DFT results

cassiterite (tin(IV) oxide), oxygen divacancy (V_O–V_O), in its lowest form at each charge by r²SCAN (remark: not checked against measurements) => lowest principal value of the elastic dipole (positive if it expands the crystal) (charge +2, Fermi level at the valence band top) -5.5 eV, middle principal value of the elastic dipole (positive if it expands the crystal) (charge +2, Fermi level at the valence band top) -1.1 eV, highest principal value of the elastic dipole (positive if it expands the crystal) (charge +2, Fermi level at the valence band top) 9.9 eV
zinc-blende ZnS, H interstitial, in the lowest form on its migration path by HSE06 (remark: not checked against measurements) => lowest principal value of the elastic dipole (positive if it expands the crystal) (charge -1, Fermi level at the valence band top) 0.5 eV, middle principal value of the elastic dipole (positive if it expands the crystal) (charge -1, Fermi level at the valence band top) 1.9 eV, highest principal value of the elastic dipole (positive if it expands the crystal) (charge -1, Fermi level at the valence band top) 2.9 eV
zinc-blende SiGe [F-43m], interstitial H next to interstitial O, an ordered alloy, in its lowest form at each charge by HSE06 (remark: not checked against measurements) => lowest principal value of the elastic dipole (positive if it expands the crystal) (charge +1, Fermi level at the valence band top) 3.9 eV, middle principal value of the elastic dipole (positive if it expands the crystal) (charge +1, Fermi level at the valence band top) 4.9 eV, highest principal value of the elastic dipole (positive if it expands the crystal) (charge +1, Fermi level at the valence band top) 17.7 eV
c-boron nitride, B-site Cr, in its lowest form at each charge by DD-r²SCAN (remark: not checked against measurements) => lowest principal value of the elastic dipole (positive if it expands the crystal) (charge 0) 21.5 eV, middle principal value of the elastic dipole (positive if it expands the crystal) (charge 0) 23.1 eV, highest principal value of the elastic dipole (positive if it expands the crystal) (charge 0) 35.7 eV